Q: What does r2SCAN+U shifted to the HSE06 gap give for FeTiSbO$_6$ in P$\bar{3}$1c?
A: The onset of direct absorption at 1 per μm is 3.50 eV, the calculated onset above band gap is 0.13 eV, the onset of direct absorption at 10 per μm is 3.60 eV, the direct absorption at 589 nm is 0.00 per μm and the efficiency of an ideal solar cell 0.5 μm thick by direct absorption is 1.3 %.

Task: estimate the r2SCAN+rVV10 shifted to the HSE06 gap result for YAt$_2$Br in C2/m.
Answer: onset of direct absorption at 1 per μm 3.50 eV, calculated onset above band gap 0.40 eV, onset of direct absorption at 10 per μm 3.80 eV, direct absorption at 589 nm 0.00 per μm and efficiency of an ideal solar cell 0.5 μm thick by direct absorption 1.3 %

Q: What does r2SCAN shifted to the HSE06 gap give for Pb$_4$Zr$_2$Ta$_2$O$_{13}$ in P1?
A: The onset of direct absorption at 1 per μm is 3.58 eV, the calculated onset above band gap is 0.74 eV, the onset of direct absorption at 10 per μm is 4.15 eV, the direct absorption at 589 nm is 0.00 per μm and the efficiency of an ideal solar cell 0.5 μm thick by direct absorption is 0.8 %.

Task: estimate the r2SCAN shifted to the HSE06 gap result for Rb$_3$HoTm$_2$O$_6$ in C2/m (remark: 4f levels left out).
Answer: onset of direct absorption at 1 per μm 5.34 eV, calculated onset above band gap 0.20 eV, onset of direct absorption at 10 per μm 5.63 eV, direct absorption at 589 nm 0.00 per μm and efficiency of an ideal solar cell 0.5 μm thick by direct absorption 0.0 %